Ni$_{4}$MoTiSi$_{9}$ (space group Cm), neutral native Ni interstitial (Ni$_{\mathrm{i}}$), 45-atom cell, from the pure elements by r²SCAN → formation energy -0.58 eV
Ni$_{2}$LaGeN (space group C2/c), neutral Ge-site vacancy (VGe), 30-atom cell by GGA-PBEsol → density of states within about 0.4 eV of the Fermi level 0.714 states/eV per atom
Ti7Nb3Ga3Sb3 (space group P-62m), Al substituting for Sb, 1 in 6 by PET-OMAD-S (machine-learned potential) → substitution energy 0.56 eV
PtSi$_{3}$As$_{2}$ (space group P1), Ge-for-Si substitution (GeSi) (site 1 of 6), 1 in 18 by HSE → calculated widest gap near the Fermi level 0.760 eV, calculated gap between filled and empty levels 0.760 eV
Al$_{5}$AgNi$_{4}$(110) surface (space group P4/mmm), 8.1 Å film by BEEF-vdW → work function 4.83 eV
VZn$_{2}$O$_{4}$ (space group C2/m) by GGA-PBEsol (remark: without LO-TO splitting) → highest zone-center phonon frequency 713 cm⁻¹
Nb12InAl3 (space group Pmmm), neutral Al vacancy (site 2 of 2), 32-atom cell by r²SCAN → density of states within about 0.4 eV of the Fermi level 1.160 states/eV per atom
CdBeO$_{2}$(110) surface (space group I$\bar{4}$2d), 9.8 Å film by HSE03 → calculated smallest direct gap 3.061 eV